Computed values

Crystal, Case, Theory, Remark, Result
MoF6* dissociation to MoF5* + F* on H/Mo(110) with 10.7 H atoms/nm², 1.12 nm² cell, rev-vdW-DF2, "this method missed its lab check on clean surfaces' barriers; the barrier may be too low, as DFT didn't follow the whole path; no saddle was found on the path; it binds differently on the clean surface; the clean surface's value is doubtful", gas-referenced peak energy of the proposed pathway relative to that on the bare surface -0.22 eV
low-density a-InGaZnO4 model with ρ = 4.75 g·cm⁻³, "In atom (bonded to 5 O at 2.07 to 2.27 Å), defect-free, quenched sample 3", DFT-r2SCAN, "such values missed their lab check, which had only other elements; a learned potential made the glass", ¹¹⁵In NMR quadrupolar coupling parameter C_Q -220 MHz; η (EFG) 0.33
gaseous MoF4, name: molybdenum tetrafluoride, binary-encounter-Bethe (BEB) theory on Hartree-Fock orbitals with an ωB97M-V threshold, not checked against measurements; Hartree-Fock's electronic state may differ from DFT's, total electron-impact ionization cross section at 100 eV 7.39 Å²; total electron-impact ionization cross section at 200 eV 6.96 Å²; total electron-impact ionization cross section at 500 eV 4.69 Å²; total electron-impact ionization cross section at 1000 eV 3.01 Å²
t-O2Zr, Pd_Zr, DD-RSH-CAM, less sure for a partly filled d or f shell, charge-state transition level (0/+2) referenced to the VBM 2.41 eV; charge-state transition level (0/+2) under the CBM 4.26 eV; charge-state transition level (−3/−2) referenced to the VBM 4.25 eV; charge-state transition level (−3/−2) under the CBM 2.42 eV; charge-state transition level (−4/−3) referenced to the VBM 5.20 eV; charge-state transition level (−4/−3) under the CBM 1.46 eV
"Ir(111), with a quarter layer of O in fcc hollows (2×2)", "surface Ir atom (bonded to 9 Ir, and to O of the adsorbate; 1.2 Å below the adsorbate-free surface's top heavy atom) beside intact adsorbed O3, coverage 0.98 per nm²", r²SCAN on r²SCAN+rVV10 geometries, "at best metastable, as a reacted form is lower", "ground-state Bader charge of Ir 0.24 e; Q_Bader of Ir (final state, incl. core-hole charge) 0.06 e"
single interstitial La atom in a-Si2N2O, "charge +2, Fermi level at mid-gap, mean over cells' lowest sites", PBEsol on r²SCAN geometries, not checked against measurements; a learned potential made the glass; charge or spin leaves the guest in some cells; the guest binds to a flaw of the glass in some cells; the glass settled further in some cells; this method may prefer other sites, formation energy in the La-rich limit (bulk La reference) -0.69 eV; solution energy referenced to the isolated La atom -5.44 eV
TiCl4 adsorbed on bare monoclinic HfO2(-111), "coverage 0.76 per nm², intact", RPA@PBEsol//r²SCAN+rVV10, not checked against measurements, adsorbate binding energy E_b (more negative = stronger binding) -2.87 eV
SiGe (space group F-43m) doped with Pb to 1.5×10²¹ cm⁻³ (6.25% substitution of Si), "ordered alloy, periodic array of neutral dopants, at the undoped r2SCAN lattice", DFT-r2SCAN, not checked against measurements, mean normal strain (ε_xx + ε_yy + ε_zz)/3 on freeing the cell 0.772 %; (Δa/a)/N_dopant 5.27 Å^3; calculated strain-only band gap change ΔE_g on doping 0.036 eV
gas-phase dissociation InH3(NMe3)⁺ (in loosely held pieces) → InH3⁺ (as loosely held pieces) + NMe3, -, ωB97M-V//ωB97X-D3(BJ), not checked against measurements, E_diss at 0 K 1.99 eV
amorphous InGaZnO_x (In/Ga/Zn molar ratio 4/1/1), "O atom (bonded to 3 In and 1 Zn; to 2 In and 1 Zn without the defect; 3.71 Å from the defect) at an O vacancy holding one H (charge -1; as H on metal; the missing O was bonded to 2 In, 1 Ga and 1 Zn; nearest metals Zn at 1.8 Å, In at 1.8 Å, Zn at 2.5 Å, In at 2.7 Å and In at 3.5 Å)", DFT-r2SCAN, "such values missed their lab check; a learned potential made the glass; it may ionize in a larger cell; metals trap two of the electrons, and in HSE06 such forms are almost never as stable as charge +1", nuclear quadrupole coupling constant C_Q of ¹⁷O -3.13 MHz; η (EFG) 0.49
Pt(111) with 0.9×10¹⁴ cm⁻² O adsorbed on the terrace, "etch step *Pt + *O → PtO(g) (the Pt is an adatom, and takes O from the terrace), 1.07 nm² cell", rev-vdW-DF2//r²SCAN+rVV10, not checked against measurements; its electronic state is in doubt, reaction energy to the most stable adsorbed product state found -0.35 eV
bare Ru(0001), "tetrakis(tert-butoxo)hafnium adsorbed on a full inhibitor layer of aniline (bound by aniline → C6H6N* + ½ H2; 1.9 per nm²), 1.57 nm² cell, gas at 10 Pa", transition-state theory on rev-vdW-DF2//r²SCAN+rVV10, not checked against measurements; with estimated vibrations, "log10 of the equilibrium fractional coverage by the intact molecule at 250 °C, ignoring reactions -8.4"
the gas-phase reaction TeHEt → TeH + Et, -, r²SCAN-D4//PBE0-D3(BJ), spin-orbit coupling is treated only roughly, bond dissociation enthalpy (BDE) at 298 K 191.9 kJ/mol
amorphous Y2O3, "one H2O molecule, at one cell's lowest site, centred 2.11 Å from the nearest atom of the undisturbed glass, closest contact H to O 1.58 Å", PBE0-D3(BJ) on r²SCAN+rVV10 geometries, "not checked against measurements; a learned potential made the glass; bonds of the glass change; for the intact gas, which may also react with the glass", "E_sol (vs. free gas, < 0 if bound) -0.61 eV"
"SiMe2(NMe2)2 adsorbed on hydroxylated α-Al2O3(0001), with 15.3 bridging OH per nm²", "coverage 0.73 per nm², intact", ωB97M-V//r²SCAN+rVV10, not checked against measurements, adsorbate binding energy E_b (more negative = stronger binding) -0.90 eV
tetragonal P42/nmc Hf0.75Zr0.25O2 with Sr substituting 6.25% of the cation sites and charge-compensating vacancies on 3.12% of the O sites, "stress-free, one quasi-random Hf23Zr7Sr2O62 cell", DFT-HSE06, "the same calculation in r2SCAN+rVV10 missed its lab check; the tetragonal cell is distorted, and is tetragonal only on average; linear only in small fields", "mean static dielectric constant at fixed strain 28.7; minimum principal static dielectric constant (clamped, constant strain) 26.7; intermediate principal component of the static permittivity tensor (clamped) 28.3; largest eigenvalue of the static dielectric tensor at fixed strain 31.2"
r-TiO2 (rutile phase), "(111) film strained 25% of the way to the lattice of SnO2, space group C2, the ideal rutile cell's axes a ≤ b", DFT-PBEsol, not checked against measurements; its symmetry isn't settled, a-axis lattice constant 4.632 angstrom; lattice parameter b 4.632 angstrom; unit-cell dimension c 2.942 angstrom; cell volume divided by the number of formula units 31.55 Å^3; maximum lattice angle deviation from 90° 0.9 degrees
adsorbate-free Ge-terminated Si(001) surface with 2×1 periodicity, "reaction Ge2H6(g) → GeH3* + GeH3* (dissociative adsorption; the two halves go to facing atoms of two dimer rows) at whichever two nearby dimer atoms give the lowest path (bare Ge and bare Ge), 2.36 nm² cell", RPBE//r²SCAN+rVV10, r2SCAN+rVV10 missed its lab check on barriers, "forward reaction barrier from the adsorbed state 0.84 eV; transition state energy with respect to the isolated reactants 0.99 eV; backward reaction barrier 1.54 eV; ΔE‡_overall, largest rise from any state to a subsequent one 0.99 eV"
β-Si3N4(0001) with 6.0 NH2 and 6.0 NH per nm², "etch step (*N)2(*NH)Si(NH2) + HF(g) → (*N)2SiF(NH2)···*NH2 (HF adding across the Si-N back bond (to *NH)), 1.50 nm² cell", HSE06-D3(BJ)//r²SCAN+rVV10, r2SCAN+rVV10 missed its lab check on barriers; a higher saddle may lie on the way; the saddle covers only part of the step, intrinsic barrier from the adsorbed state 1.45 eV; TS energy relative to separated reactants 0.72 eV; backward reaction barrier 0.34 eV
"silicon (100) (clean p(2×2) asymmetric-dimer starting surface, HF uptake 0.8 nm⁻²)", "recoil ejection of F from the surface, kick along the outward normal to the F atom, which has 1 F-Si bond to the surface and is outermost, 1.18 nm² cell at 0 K, one trajectory after a recoil of 6.822 eV", r²SCAN molecular dynamics, -, "local moment μ_F (within atomic spheres, t = 6.76 fs) 0.00 μB; local moment μ_F (within atomic spheres, t = 14.83 fs) 0.00 μB; local moment μ_F (within atomic spheres, t = 23.83 fs) 0.00 μB; local moment μ_F (within atomic spheres, t = 35.83 fs) 0.42 μB; local moment μ_F (within atomic spheres, t = 49.33 fs) 0.48 μB"
"SiCO glass without hydrogen (carbon content 9 at.%, represented by Si42C10O64)", "reaction Si-O + H2 → Si-H + H-O of one molecule with one Si-O bond, at one 1.67 Å bond picked for a low transition state, with the attacked Si bonded to 4 O, and the leaving O to 2 Si at an angle of 158° to the bond, with the molecule beside it, before it reacts", r²SCAN+rVV10, the glass is a bond-switching model, q_Bader(attacked Si) 3.26 e; net Bader charge on the departing O -1.63 e; q_Bader(attacking H of the molecule) -0.01 e; partial charge (Bader) on the transferred H 0.02 e
clean Cu(111) compared with amorphous SiO2 with an OH density of 4.1 nm⁻², "initial uptake of bis(cyclopentadienyl)cobalt after the inhibitor (dimethylamino)trimethylsilane (100 Pa; a layer with a one-molecule gap in each cell wherever it stays), precursor at 10 Pa", transition-state theory on rev-vdW-DF2//r²SCAN+rVV10 (no better than guessing on published processes), "this method missed its lab check on sticking probabilities; first steps on ideal surfaces, not a film's selectivity; one patch of a glass that a learned potential made; the slab has a lower form; this approach missed its lab check on selectivity; uptake on Cu(111) may be too high; uptake on SiO2 may be too high", log10 of the Cu(111)/SiO2 uptake rate ratio at 150 °C 12.2; log10 of the Cu(111)/SiO2 uptake rate ratio at 250 °C 9.9
P42/nmc-phase ZrO2 with 6.25% Mo cation substitution compensated by vacancies on 3.12% of the cation sites, "stress-free, one quasi-random Zr29Mo2O64 cell", HSE06 on r²SCAN+rVV10 geometries, not checked against measurements, calculated bandgap (counting any defect levels) 3.49 eV
fifth transition state in the aqueous oxidation of the Ge-Sn bond of GeF3-SnH3 (a cluster model of GeSn) by peracetic acid, "3 further explicit waters, etchant at 1 mol/L, multistep oxidation; at this point: Ge-O forms and O-O breaks", B3LYP-D4/C-PCM, -, Ge–Sn_LG distance (LG: leaving group) 4.059 angstrom; imaginary frequency magnitude 454 cm-1; Ge···O distance for the bond being formed 2.414 angstrom; angle between the forming bond and the leaving-group bond 53 degrees